Simulation summary

Task: estimate the r2SCAN result for yttrium replacing hafnium (Y_Hf) in ordered Hf0.5Zr0.5O2 in P-4m2 (dopant: Y, 25%).
Answer: total magnetization of the cell 1 μ_B and maximum site-projected spin moment 0.082 μ_B

Task: estimate the PBEsol result for a slab model of the (110) surface of ordered Mg0.5Zn0.5O (film thickness ~8 Å, {100}-oriented with respect to the parent cubic axes).
Answer: calculated minimum direct energy gap 2.680 eV

Q: What does WC give for a (110)-oriented cubic AlP surface (11.7 Å slab)?
A: The ionization energy is 5.70 eV.

Q: What does PBEsol give for bromine replacing sulfur (Br_S) in a sheet of HfTiS2Se2 (with 12.5% bromine and -1.6% equibiaxial strain in the sheet plane)?
A: The thickness between the outermost atoms is 3.292 Å, the mean distance between the dopant and its 3 nearest neighbours is 2.728 Å and the change in the in-plane area per atom is 0.000 %.